DFT results

Calculations on a neutral antimony monovacancy (V_{Sb}) in Ge₂SbGaTe₅ (space group P3m1) (36-atom simulation cell, with respect to the elemental phases) with DFT (LDA) yield a ΔEf of 0.96 eV.